First-principles data

Q: What does r2SCAN meta-GGA give for CeRuN2 (P4/mmm)?
A: The magnetization M is 0.00 μ_B/atom.